With LAK on r²SCAN geometries, we obtain for a Ga atom (bonded to 5 O; 2.42 Å from the defect) at interstitial H (charge -1; as H on metal; nearest metals In at 1.7 Å, Ga at 2.4 Å, In at 2.6 Å, In at 3.1 Å and In at 3.2 Å) in InGaZnO4 in the amorphous phase (remark: such values missed their lab check; a learned potential made the glass; usually not the lowest form at this charge) a ⁷¹Ga quadrupolar coupling constant C_Q of 18.7 MHz.